DFT results

compound  case  theory  remark  result
CHOH* dissociation into CH* and OH* on W(110)  -  r2SCAN+rVV10//rev-vdW-DF2  not checked against measurements  ΔE_rxn (species adsorbed separately) -2.50 eV
clean Mo(110)  reaction HfCp(OMe)3 → C8H13HfO3* + H* (by C-H scission; HfCp(OMe)3 = (cyclopentadienyl)trimethoxohafnium), simulation cell cross-section 1.12 nm²  optB88-vdW//r2SCAN+rVV10  not checked against measurements  energy change of reaction from isolated reactants to adsorbed products -3.11 eV
RuO3(OH)* dissociation into RuO3* and OH* on Ru(10-11)  -  optB88-vdW//rev-vdW-DF2  this method puts whole depositions too far uphill; a bond is so stretched that an adsorbate may be little more than its pieces  ΔE_rxn (species adsorbed separately) -0.07 eV
amorphous SiO2 with 4.1 OH per nm²  reaction [C8H11O2Si]* + Ru(tmm)(CO)3 → [C8H11O2Si]Ru(tmm)(CO)2* + CO (Ru(tmm)(CO)3 = tricarbonyl(trimethylenemethane)ruthenium) at a full inhibitor layer of trimethoxy(phenyl)silane (bound by SiPh(OMe)3 + H* → SiC8H11O2* + CH4O; 2.1 per nm²), less one molecule per cell,, 1.45 nm² cell  HSE06-D3(BJ)//r2SCAN+rVV10  not checked against measurements; one patch of a glass that a learned potential made; the reference layer relaxed to a lower form; the slab has a lower form  energy change of reaction from isolated reactants to adsorbed products 1.33 eV